First-principles data

[hybrid DFT (HSE06)] Y2ZnPtO6 (C2/m, #12): theoretical energy band gap = 3.6 eV
[LAK] ordered SnSe0.5Te0.5, freestanding sheet, isotropic in-plane strain of -1% (remark: doubtful: it relaxed to a cell whose proportions differ from the given one's by over 8%): valence band maximum below the vacuum level = 4.6 eV
[r2SCANh] CoMn2TaO6 (P1, #1): largest atomic spin magnetic moment = 4.425 μB
[revTPSS] PbZn2SnTe4 (Pmmm) (remark: doubtful: it includes the strain energy of another functional's geometry): ΔEf = -0.2 eV atom⁻¹
[r2SCAN+rVV10] Pd2NiIn (P4/mmm, #123): ΔEf = -0.3 eV atom⁻¹
[PET-OMat-S (machine-learned potential)] CuAuNiSn2 (P3m1): GH = 33.05 GPa, aggregate Young's modulus Y (VRH) = 89.41 GPa, elastic tensor component C11 = 145.5 GPa, elastic tensor component C12 = 90.78 GPa, elastic tensor component C13 = 64.04 GPa, elastic tensor component C33 = 182.6 GPa
[PET-OMAD-S (machine-learned potential)] Tl2CuAuI6 (I4/mmm): lowest ω_opt(Γ) (< 0 if imaginary) = -36.41 cm^-1
[DFT (r2SCAN)] Hf2CS MAX phase, (0001) in-plane biaxial strain of -3%: out-of-plane strain ε⊥ for the (0001) orientation = 1.994 %
[MACE-MPA-0 (machine-learned potential)] Ti3AlN (Pm-3m, #221), ε_[001] = +2.4%, uniaxial: atomic volume = 14 A^3/atom
[MACE-MPA-0 (machine-learned potential)] Tl2BiO5 (C2/c, #15), ε_[100] = -0.75%, uniaxial: E(ε) − E(0) = 0.147 meV atom⁻¹, σ (uniaxial, tension positive) = -0.390 GPa
[DFT-PBEsol] HgIrF6 (R-3): DOS near EF (about ±0.2 eV) = 0.758 states/eV per atom, spin polarisation of the electronic states near the Fermi level = -96.66 %, GH = 8.17 GPa, aggregate Young's modulus Y (VRH) = 22.28 GPa, elastic tensor component C11 = 34.02 GPa, elastic tensor component C12 = 18.14 GPa
[MACE-MPA-0 (machine-learned potential)] Nb6MoRu (Pmmm, #47): atomic volume = 17 A^3/atom